{"compound": "amorphous Si3N4 with 4.3 NH2 and 4.3 NH per nm², carrying the product of N-H* + Mo(NtBu)2(NMe2)2 → N-Mo(NtBu)2(NMe2)* + HNMe2", "system": "H2 adsorbed, 2.33 nm² cell", "method": "rev-vdW-DF2//r2SCAN+rVV10", "remark": "not checked against measurements; one patch of a glass that a learned potential made; the slab has a lower form", "non-dissociative adsorption energy (negative if bound) [eV]": -0.10}
{"compound": "a-SiO2 with a surface OH coverage of 4.1 per nm²", "system": "trimethylindium adsorbed, surface cell area 1.45 nm²", "method": "r2SCAN+rVV10", "remark": "not checked against measurements; one patch of a glass that a learned potential made; the slab has a lower form", "non-dissociative adsorption energy (negative if bound) [eV]": -0.85}
{"compound": "clean Ru(0001) surface", "system": "MoCl5 adsorbed on a full inhibitor layer of ethanol (bound by EtOH → C2H5O* + ½ H2; 5.7 per nm²), surface cell area 1.57 nm²", "method": "r2SCAN+rVV10", "remark": "not checked against measurements; it binds more strongly between the inhibitors; the adsorbed precursor is ionized, so this holds only at about one per cell", "non-dissociative adsorption energy (negative if bound) [eV]": -1.75}
{"compound": "bare W(110)", "system": "tetrakis(dimethylamido)hafnium adsorbed on a full inhibitor layer of trimethoxy(phenyl)silane (bound by SiPh(OMe)3 → SiC9H13O3* + ½ H2; 1.3 per nm²), less one molecule per cell,, 1.48 nm² cell", "method": "optB88-vdW//r2SCAN+rVV10", "remark": "not checked against measurements", "non-dissociative adsorption energy (negative if bound) [eV]": -2.50}